DFT results

PBEsol run on Ti5ON4 (Immm) finished: logarithmic mean energy of the phonons that couple = 29.0 meV, London penetration depth without defects = 38 nm, coherence length without defects = 20 nm, spread of the superconducting gap over the Fermi surface = 39 %, product of λ and the phonons' mean square energy = 1325 meV²